Calculated properties

At the r2SCAN level, an O vacancy with added H near the interface of amorphous HfO2 on amorphous In3GaZn2O8 (1.2 Å into the amorphous In3GaZn2O8 from interface 1) (remark: one site in one model; the glass itself may hold the carrier; the passivant doesn't stay bonded at the defect; a nearby site is lower; a lower state of another sort isn't counted; includes a wider rearrangement of the stack; its depth differs with its charge; the same calculation in HSE06 missed its lab check) shows a thermodynamic transition level ε(+3/+2) relative to the valence band maximum of amorphous In3GaZn2O8 of 0.37 eV.